formula, system, method, result
the reactant complex of the gas-phase abstraction Al(CH3CH(CH3)O)(CH3)2 + O → Al(CH3CH(CH3)O)(CH2)(CH3) + OH, triplet, ωB97X-D3(BJ), molar entropy at 298 K and 1 bar referenced to the isolated reactants -122.0 J/(mol K); Al–O bond length (additional bond between the reactants) 1.76 Å; order of the additional aluminum-oxygen bond between the two reacting species from Mayer analysis 1.06; overall charge on the first reactant's atoms by Hirshfeld (stockholder) partitioning 0.30 e; net unpaired spin population on the atoms from the first reactant 1.04
product complex of the gas-phase protolysis Ir(acac)(CO)2 + PH3 → Ir(PH2)(CO)2 + Hacac, "singlet; Hacac: acetylacetone (enol), acac: acetylacetonate", ωB97X-D3(BJ), molar entropy at 298 K and 1 bar referenced to the isolated reactants -130.0 J/(mol K); overall charge on the first reactant's atoms by Hirshfeld (stockholder) partitioning 0.05 e
the reactant complex of the gas-phase ligand exchange Sb(N(CH3)2)3 + AlCl3 → Sb(N(CH3)2)2Cl + Al(N(CH3)2)Cl2, singlet, ωB97X-D3(BJ), molar entropy at 298 K and 1 bar referenced to the isolated reactants -192.2 J/(mol K); overall charge on the first reactant's atoms by Hirshfeld (stockholder) partitioning 0.32 e
exit-channel complex of the gas-phase protolysis Ti(N(CH3)2)4 + H2O2 ⟶ Ti(N(CH3)2)3(OOH) + HN(CH3)2, 2S+1 = 1, ωB97X-D3(BJ), molar entropy at 298 K and 1 bar referenced to the isolated reactants -172.8 J/(mol K); N–H bond length (additional bond between the reactants) 1.63 Å; order of the additional nitrogen-hydrogen bond between the two reacting species from Mayer analysis 0.15; overall charge on the first reactant's atoms by Hirshfeld (stockholder) partitioning 0.13 e
the reactant complex of the gas-phase ligand exchange Ti(N(CH3)2)3Cp + AlH3 → TiH(N(CH3)2)3 + AlH2Cp, singlet, ωB97X-D3(BJ), molar entropy at 298 K and 1 bar referenced to the isolated reactants -184.4 J/(mol K); N–Al bond length (additional bond between the reactants) 2.01 Å; order of the additional nitrogen-aluminum bond between the two reacting species from Mayer analysis 0.53; overall charge on the first reactant's atoms by Hirshfeld (stockholder) partitioning 0.35 e
reactant complex of the gas-phase oxidative addition Rh(EtCp) + SiHCl3 → RhH(SiCl3)(EtCp), 2S+1 = 3, ωB97X-D3(BJ), molar entropy at 298 K and 1 bar referenced to the isolated reactants -172.3 J/(mol K); d(Rh–Cl) of the shorter extra bond linking the two reactants 2.50 Å; Rh-Cl Mayer bond index for the shorter of the additional bonds between the reactant fragments 0.39; d(Rh–Cl) of the longer extra bond linking the two reactants 2.65 Å; Rh-Cl Mayer bond index for the longer of the additional bonds between the reactant fragments 0.29; overall charge on the first reactant's atoms by Hirshfeld (stockholder) partitioning 0.09 e
reactant complex of the gas-phase ligand exchange MoO2(acac)2 + Al(CH3)2Cl → MoO2(acac)Cl + Al(acac)(CH3)2, singlet; acac: acetylacetonate, ωB97X-D3(BJ) (ωB97X-V for some structures), molar entropy at 298 K and 1 bar referenced to the isolated reactants -199.0 J/(mol K)
the product complex of the gas-phase ligand exchange NbF5 + GeH4 → NbHF4 + GeH3F, singlet, ωB97X-D3(BJ), molar entropy at 298 K and 1 bar referenced to the isolated reactants -123.3 J/(mol K); overall charge on the first reactant's atoms by Hirshfeld (stockholder) partitioning -0.22 e
reactant complex of the gas-phase oxidative addition Rh(C2H4)Cp + HBr → RhH(C2H4)CpBr, 2S+1 = 1, ωB97X-D3(BJ), molar entropy at 298 K and 1 bar referenced to the isolated reactants -133.6 J/(mol K); overall charge on the first reactant's atoms by Hirshfeld (stockholder) partitioning -0.17 e
precursor complex in the gas-phase ligand metathesis of W(CH3)6 with Zn(C2H5)2 giving W(C2H5)(CH3)5 and Zn(C2H5)(CH3), 2S+1 = 1, ωB97X-D3(BJ), molar entropy at 298 K and 1 bar referenced to the isolated reactants -180.9 J/(mol K); overall charge on the first reactant's atoms by Hirshfeld (stockholder) partitioning 0.02 e
reactant complex of the gas-phase ligand exchange MoH2Cp2 + Al(N(CH3)2)3 → MoH(N(CH3)2)Cp2 + AlH(N(CH3)2)2, 2S+1 = 1, ωB97X-D3(BJ), molar entropy at 298 K and 1 bar referenced to the isolated reactants -181.4 J/(mol K); Mo–Al bond length (additional bond between the reactants) 3.01 Å; order of the additional molybdenum-aluminum bond between the two reacting species from Mayer analysis 0.39; H–Al bond length (additional bond between the reactants) 2.24 Å; order of the additional hydrogen-aluminum bond between the two reacting species from Mayer analysis 0.18; overall charge on the first reactant's atoms by Hirshfeld (stockholder) partitioning 0.37 e
reactant complex of the gas-phase ligand exchange Ru(CH3)Cp(CO)2 + Al(CH3)3 → Ru(CH3)2(CO)2 + Al(CH3)2Cp, 2S+1 = 1, ωB97X-D3(BJ), molar entropy at 298 K and 1 bar referenced to the isolated reactants -185.2 J/(mol K); overall charge on the first reactant's atoms by Hirshfeld (stockholder) partitioning 0.31 e